{"formula": "Ta6PdRhPt4", "sg": "I4/mmm", "xc": "LDA (VWN)", "remark": "doubtful: it includes the strain energy of another functional's geometry", "ΔE_mix vs. P4/mmm Ta3RhPt2 and P4/mmm Ta3PdPt2 [meV per atom]": -0.963}